Calculated properties

| crystal | symmetry | system | method | V/N [Å3/atom] |
|---|---|---|---|---|
| ScPtPdIn | F-43m | (111) biaxial strain, ε = -2.4% | MACE-MPA-0 (machine-learned potential) | 17 |
| Ru₃RhAu₄ | C222 | - | PET-OMat-S (machine-learned potential) | 16 |
| InMoO₄F | C2/m | uniaxially strained by +3% along [001] | r²SCAN | 17 |
| SnVS₄ | R3m | - | r2SCAN+D3(BJ) | 20 |